Calculated properties

With r²SCAN, we obtain for CuHfPd14 [P4/mmm] a Cu quadrupolar coupling magnitude of 4.41 MHz and a position of the highest-frequency peak in the copper NQR spectrum of 2.21 MHz.